Simulation summary

Task: estimate the r2SCAN result for a two-dimensional (2D) nanosheet of Tl<sub>2</sub>O (double layer, interlayer rotation 180°, Tl over a subsurface Tl site) (remark: doubtful).
Answer: vertical separation of the two layer centers 6.610 Å